First-principles data

- Rb3TlCl4 (space group I4/mmm), (100) biaxial strain, ε = +1.5%: BLYP calculated smallest direct gap 3.915 eV
- BaMgOS (space group P63mc): HSE06 calculated smallest direct gap 4.745 eV